Simulation summary

r²SCAN predicts that neutral Ca_Pt (site 1 of 2) in Ca-Pt compound CaPt2 [P63/mmc] (36-atom host supercell, Pt-rich regime) has an E_form of 3.43 eV.

GGA-PBEsol predicts that neutral Na_Ga in NaIn2GaI4 (sodium indium gallium iodide) [P2/m] (supercell size: 32 atoms, reference: pure elements) has an E_form of -1.92 eV.

LDA predicts that neutral Vac_Pd in Sc-Ti-Pd compound ScTiPd2 [P4/mmm] (supercell size: 32 atoms, reference: pure elements) (remark: doubtful: it includes the strain energy of another functional's geometry) has an E_form of 2.35 eV.

HSE06+D3(BJ) predicts that neutral Pt_i in SnPt4Se10 (tin platinum selenide) [P-3m1] (supercell size: 45 atoms, reference: pure elements) (remark: doubtful: it includes the strain energy of another functional's geometry) has an E_form of 1.02 eV.